Crystal, Symmetry, Case, Theory, Remark, Result
K2PbO2, P-1, "F substituting for O (site 1 of 4), 1 in 16", DFT-HSE06, doubtful: the result may have an error that comes from the set-up or the analysis, largest spin moment on one atom 0.080 μB
Ca2 Cu1 Fe1 O3 S1, -, "(100) surface slab, ~8 Å thick, outermost Fe replaced by Mn", DFT-r2SCAN, -, largest spin moment on one atom 3.805 μB
Br1 F2 K3, "Immm, no. 71", -, HSEsol, -, calculated band gap 5.7 eV
Ag1 Hg2 In1 S3 Se1, "Cm, no. 8", -, DFT-PBEsol, -, energy of formation -0.3 eV per atom
ZrCu4Al, F-43m, -, PBEsol+SOC, -, density of states within about 0.4 eV of the Fermi level 0.556 states/eV per atom
Ba2 O6 Os1 Rh1, "R-3, no. 148", -, OFR2, -, density of states within about 0.4 eV of the Fermi level 0.337 states/eV per atom; spin polarisation near the Fermi level 36.78 %; largest spin moment on one atom 1.645 μB
Bi1 Ru2 Sc1, "Fm-3m, no. 225", -, rev-vdW-DF2, -, density of states within about 0.2 eV of the Fermi level 0.173 states/eV per atom
Co1 Ge4 Hf2 Nb2 Ni1, "Cm, no. 8", -, DFT-PBEsol, -, density of states within about 0.4 eV of the Fermi level 0.559 states/eV per atom; energy of mixing from HfNbNiGe2 and HfNbCoGe2 in the C2/m structure 2.924 meV/atom